Calculations on C6H2O2F4 in P2_1/c, no. 14 with r2SCAN+rVV10 shifted to the HSE06 gap yield a lowest photon energy with direct absorption coefficient α_dir ≥ 1 μm⁻¹ of 5.54 eV, a computed absorption threshold measured from the band-gap energy of 1.27 eV, a lowest photon energy with direct absorption coefficient α_dir ≥ 10 μm⁻¹ of 5.58 eV, a direct optical absorption coefficient α at λ = 589 nm of 0.00 per μm and an ideal solar cell efficiency for a 0.5 μm thick absorber with direct absorption only of 0.0 %. With r2SCAN+U, we obtain for Ca2ZnPuO6 (calcium zinc plutonium oxide) in P2_1/c, no. 14 an absolute value of eQV_zz/h at the zinc nucleus of 11.6 MHz and a highest nuclear quadrupole resonance frequency of zinc of 3.47 MHz. With DFT-HSE06, we obtain for melilite-type CoSr2Ge2O7 a computed Eg of 3.46 eV. With DFT-r2SCAN, we obtain for ZnAg2Ba2O2Se2 in I4/mmm, no. 139 a number of 2p electrons per oxygen atom in filled states of 5.3, an occupied O 2p band centre relative to the VBM of -2.28 eV, a number of 4p electrons per selenium atom in filled states of 5.1 and an occupied Se 4p band centre relative to the VBM of -2.36 eV. Calculations on ZnThN2 (zinc thorium nitride) in R-3m, no. 166 with DFT-r2SCAN yield an E_f of -1.12 eV atom⁻¹. With DFT-r2SCAN, we obtain for AgMnOSe in P4/nmm an E_f of -0.94 eV atom⁻¹. Calculations on the Ca-Sc-In compound CaScIn in P6_3/mmc, no. 194 with DFT-r2SCAN yield a mean atoms-in-molecules (AIM) basin volume for Ca of 15.5 Å^3, a mean atoms-in-molecules (AIM) basin volume for Sc of 16.4 Å^3 and a mean atoms-in-molecules (AIM) basin volume for In of 47.8 Å^3. With r2SCAN+rVV10, we obtain for C9H17NO3 in P2_1, no. 4 an electron band mass of 12.00 m_0. With DFT-r2SCAN, we obtain for the Sr-Pd-Pt compound Sr2Pd5Pt5 in Pmmm, no. 47 (remark: metallic, and in good metals electrons carry most of the heat) a K/μ of 2.28, a longitudinal acoustic velocity of 4.35 km/s, a shear wave velocity of 2.29 km/s, a Debye-averaged speed of sound of 2.56 km/s, a θ_Debye of 288 K and a κph,min of 0.71 W/mK. With r2SCAN shifted to the HSE06 gap, we obtain for Sr(N3)F in P21/m a computed absorption threshold measured from the band-gap energy of 0.33 eV, a lowest photon energy with direct absorption coefficient α_dir ≥ 10 μm⁻¹ of 6.09 eV, a direct optical absorption coefficient α at λ = 589 nm of 0.00 per μm and an ideal solar cell efficiency for a 0.5 μm thick absorber with direct absorption only of 0.0 %. With DFT-r2SCAN, we obtain for Sr2YPdO6 in P21/c a shortest Pd–O bond length of 1.97 Å, a shortest Y–O bond length of 2.20 Å and a shortest Sr–O bond length of 2.55 Å. With DFT-r2SCAN, we obtain for NbPt6Sn in P4/mmm a volume per atom of 16.0 Å^3/atom. Calculations on Na2NiCl5 in P21/m with r2SCAN+U+rVV10 yield a volume per atom of 24.4 Å^3/atom. With r2SCAN+rVV10, we obtain for C10H10CuN6O6 in P-1, no. 2 an electric field gradient Vzz at Cu of -7.73 ×10²¹ V/m², an EFG asymmetry (Cu) of 0.67, an absolute value of eQV_zz/h at the copper nucleus of 41.1 MHz and a highest nuclear quadrupole resonance frequency of copper of 22.0 MHz. With DFT-r2SCAN, we obtain for the Pd-Au-Al compound Pd3AuAl4 in R3, no. 146 a ħω_p (intraband, unscreened) of 4.84 eV, a smallest principal Drude plasma energy ħω_p of 4.72 eV, a lowest plasmon energy ħω_pl of 18.04 eV, a solar-weighted absorptance of an optically thick sample of 44 %, a T_vis of a 10 nm film of 25 % and a hyperbolic window width of 0.00 eV. With r2SCAN shifted to the HSE06 gap, we obtain for CaEu4F10 (calcium europium fluoride) in Immm, no. 71 a computed absorption threshold measured from the band-gap energy of 0.92 eV, a lowest photon energy with direct absorption coefficient α_dir ≥ 10 μm⁻¹ of 3.63 eV, a direct optical absorption coefficient α at λ = 589 nm of 0.00 per μm and an ideal solar cell efficiency for a 0.5 μm thick absorber with direct absorption only of 3.2 %.